First-principles data

| formula | symmetry | system | method | remark | result |
|---|---|---|---|---|---|
| intermetallic CrFe2Rh3 (010) surface | Cmmm | film thickness 5.6 Å | r2SCAN meta-GGA | doubtful: it includes the strain energy of another functional's geometry | surface energy 2.3 J/m2 |
| yttrium rhodium phosphide (YRh3P) | I4mm | P_i⁰ defect, 25 atoms/cell | r2SCAN meta-GGA | - | largest shift of a host atom 0.987 Å |
| SnTaSSe3 | - | Bi_Se defect (next to 1 Sn and 2 Ta) in a sheet, doped with 8.33% bismuth | HSE06 hybrid DFT | doubtful | work function 5.4 eV |
| Bi2Si2O7 (110) surface | C2/m | film thickness 5.6 Å | r2SCAN meta-GGA | - | theoretical smallest direct gap 3.128 eV |
| rubidium potassium phosphide (RbK2P) | Fm-3m | S_P defect, 1 in every 8 substituted | r2SCAN meta-GGA | doubtful | substitution energy -0.5 eV |
| Sn3TaSSe7 | Pm | - | rVV10 | - | energy of formation -0.4 eV/atom |
| intermetallic Ca3Co4Ga2 (001) surface | C2/m | film thickness 7.7 Å | r2SCAN meta-GGA | - | largest spin moment on one atom 1.704 μB |
| intermetallic Mn2FeSn (110) surface | F-43m | film thickness 4.2 Å | r2SCAN+rVV10 | - | net moment 2.8 μB/atom |
| intermetallic MnFe2Ni2 (0001) surface | R-3m | film thickness 4.0 Å | r2SCAN meta-GGA | - | surface energy 2.1 J/m2 |
| strontium cobalt silicide (SrCoSi) | P4/nmm | (100) surface, film thickness 7.7 Å | HSE06 hybrid DFT | doubtful: it includes the strain energy of another functional's geometry | surface energy 1.2 J/m2 |
| Ag2SrTeS | Cmcm | - | PET-MAD-S 1.6+D3(BJ) (machine-learned potential) | - | elastic Debye temperature 178.2 K |
| intermetallic FeGa3 | P42/mnm | Mg_Ga defect (3-fold site), 1 in every 24 substituted | DFT (PBEsol) | - | net spin moment of the cell 1 μB; largest spin moment on one atom 0.506 μB |
| intermetallic CaPdZnGa (11-20) surface | R3m | film thickness 8.7 Å | HSE06 hybrid DFT | - | density of states within about 0.2 eV of the Fermi level 0.410 states/eV per atom |
| zirconium cobalt silicide (Zr2CoSi) | Pmc21 | (010) surface, film thickness 10.6 Å | r2SCAN meta-GGA | - | density of states within about 0.2 eV of the Fermi level 0.959 states/eV per atom |
| MnP-type PdSi | - | Ge_Pd defect, 1 in every 16 substituted | DFT (PBEsol) | - | density of states within about 0.4 eV of the Fermi level 0.325 states/eV per atom |
| Hf2ZrTaFe8 | P3m1 | - | r2SCAN meta-GGA | - | lattice constant a 4.962 Å; lattice constant c 8.098 Å |
| Sc6AgTe2 | P-62m | - | DFT (PBEsol) | - | density of states within about 0.4 eV of the Fermi level 1.092 states/eV per atom |
| titanium tin nitride (Ti2SnN) | P63/mmc | (11-20) surface, film thickness 4.7 Å | PET-OMAD-S (machine-learned potential) | - | surface energy 1.8 J/m2 |
| intermetallic Ru3Rh | P-6m2 | Ag_Ru defect (site 3 of 5), doped with 2.78% silver | HSE06 hybrid DFT | - | density of states within about 0.4 eV of the Fermi level 0.709 states/eV per atom |
| Pb4SeTe3 | Cmmm | - | r2SCAN meta-GGA | - | bulk modulus 44 GPa |
| intermetallic Ni5Co6 | C2/m | - | HSE06 hybrid DFT | - | net moment 1.4 μB/atom |
| intermetallic Ta2Co | I4/mcm | Si_Co defect, 1 in every 8 substituted | DFT (PBEsol) | - | substitution energy -0.9 eV |
| Al3Ga5N7P | P3m1 | - | DFT (PBEsol) | - | theoretical gap between filled and empty levels 0.000 eV |
| MoW2SeS3Te2 | Cm | - | PET-OMAD-S+D3(BJ) (machine-learned potential) | - | bulk modulus 75 GPa |